crystal; space group; case; theory; distance from Ta to P (the 4 nearest P) [Å]; stretching force constant between Ta and P (the 4 nearest P) [eV/Å²]
zinc-blende InP; F-43m; Ta_{In} defect, charge state +2; r2SCAN meta-GGA; 2.41; 9.8